When In3Ru (space group P42/mnm) is calculated with r2SCANh, the calculated least direct gap is 1.21 eV.